Calculated properties

* trigonal Ti<sub>2</sub>C (P-3m1): HSEsol density of states within about 0.2 eV of the Fermi level 0.403 states/eV per atom
* tetragonal SrHfPtAs<sub>2</sub> (I-4m2): r²SCAN formation energy -1.11 eV per atom
* orthorhombic LaAuTe<sub>2</sub> (Pnnm): r²SCAN volume 35.1 Å³ per atom
* tetragonal Ag<sub>2</sub>Cu (P4/nmm): EAM (force field) lowest optical phonon at the zone centre (negative if imaginary) 63.92 cm⁻¹